Calculated properties

Within PET-OMat-S (machine-learned potential), a sheet of InSe is found to have an average in-plane Young's modulus Y_2D of 21.60 N/m.

Within DFT-PBEsol, a nanosheet of GeS is found to have an average in-plane Young's modulus Y_2D of 39.08 N/m.